Simulation summary

Calculations on C12H12N2O2S2 (space group P21/c) with r2SCAN+rVV10 yield a m*h,b of 2.4 m_e and a c-axis hole mass mh,c of 4.6 m_e.
With DFT-r2SCAN, we obtain for CaAu3InAl (space group C2/c) an occupation n_5d per Au atom of 9.7, a centroid of the occupied Au 5d PDOS (EF = 0) of -5.00 eV, an occupation n_5s per In atom of 1.5, a centroid of the occupied In 5s PDOS (EF = 0) of -5.27 eV, an occupation n_5p per In atom of 2.3 and a centroid of the occupied In 5p PDOS (EF = 0) of -2.99 eV.
With r2SCAN+SOC, we obtain for Ba5As2O2 (space group Ima2) a r²SCAN energy gap with spin-orbit interaction of 1.39 eV.
Calculations on In2Mo15Se19 (space group R-3c) with DFT-r2SCAN yield an indium 5s density of states at the Fermi energy per eV per indium atom of 0.053, an indium 5p density of states at the Fermi energy per eV per indium atom of 0.082, a molybdenum 4d density of states at the Fermi energy per eV per molybdenum atom of 0.76 and a selenium 4p density of states at the Fermi energy per eV per selenium atom of 0.33.